Formula; Space group; Method; Formation enthalpy [eV atom⁻¹]
Ba2HgBi2; Ibam; PBE; -0.75